DFT results

formula; symmetry; system; theory; remark; result; lab value
Y2MgCo5Ni4; Cm, monoclinic; -; r2SCAN; -; magnetic moment 0.7 μB per atom; -
HfTiFe3Ga(11-23) surface; R3m, rhombohedral; -; r2SCAN; -; surface energy 2.3 J/m²; -
CrIr2Ag; C2/m; -; r2SCAN; -; "density 15.59 g/cm³; energy above competing phases 66 meV/atom; cohesive energy 5.27 eV/atom; states at Fermi level 0.60 per eV per atom"; -
WCu; P-1, triclinic; -; r2SCAN; -; formation energy 0.1 eV per atom; -
Sc2InN3; P63/mcm, hexagonal; -; r2SCAN; -; magnetic moment 0.0 μB per atom; -
CrOsO4; I41md, tetragonal; -; r2SCAN+U; -; "density 8.13 g/cm³; energy above competing phases 7 meV/atom; states at Fermi level 0.22 per eV per atom"; -
Pt2In3Al(011) surface; Ibam, orthorhombic; -; r2SCAN; -; surface energy 1.0 J/m²; -
GaSnSbSe5; C2/m, monoclinic; -; r2SCAN+rVV10; -; magnetic moment 0.0 μB per atom; -
Cu2AuGe; Cmmm, orthorhombic; -; r2SCAN; -; formation energy 0.0 eV per atom; -
Li2NiSn; F-43m, cubic; -; r2SCAN; -; volume 14 Å³ per atom; -
YMnC; Pnma, orthorhombic; -; PBEsol; -; volume 15 Å³ per atom; -
Ca2Mg3ZnP4; P-3m1; -; LAK; -; magnetic moment 0.0 μB per atom; -
Ca2MoCu; Pmc21, orthorhombic; -; r2SCAN; -; formation energy 0.0 eV per atom; -
Ca3Sb; I-4, tetragonal; -; r2SCAN; -; "density 2.93 g/cm³; energy above competing phases 75 meV/atom; cohesive energy 2.92 eV/atom; states at Fermi level 0.37 per eV per atom"; -
Y4O5; C2/m, monoclinic; -; r2SCAN; the magnetic order is undecided; "largest atomic moment 0.31 μB; magnetisation 0.03 T; size of the spin polarisation at Fermi level 2 %"; -
CaSiO2; Imma; -; r2SCAN; -; volume 14 Å³ per atom; -
strontium disulfide; I4/mcm, tetragonal; -; r2SCAN; -; volume 24 Å³ per atom; -
Mo3ReO12; P21; no spin; r2SCAN+U; -; formation energy -1.9 eV per atom; -
Cr6C; Pmmm, orthorhombic; -; r2SCAN; -; magnetic moment 0.0 μB per atom; -
Ge2MoO7; P21; -; r2SCAN+rVV10; -; formation energy -1.8 eV per atom; -
VCuSi2; Pmma, orthorhombic; -; r2SCAN; -; formation energy -0.3 eV per atom; -
dialuminum triselenide; P21/m, monoclinic; -; r2SCAN+rVV10; -; "density 3.69 g/cm³; cohesive energy 4.04 eV/atom"; "Al2Se3 (phase not stated): cohesive energy 3.93 eV per atom (heats of formation); Al2Se3 (α): density 3.9 g/cm³ (300 K)"
CrTi2O6; P42/mnm, tetragonal; -; r2SCAN+U; -; "density 4.44 g/cm³; energy above competing phases 52 meV/atom"; -
ScTa3V2Fe12; I-4m2; double counting: fixed, bands: r2scan, kelvin: 600; r2SCAN+DMFT at 600 K with a fixed double counting, paramagnetic; -; "paramagnet's gap by DMFT 0.0 eV; paramagnet's largest lasting local moment along one axis by DMFT 0.77 μB; largest instantaneous local moment along one axis by DMFT 1.98 μB"; -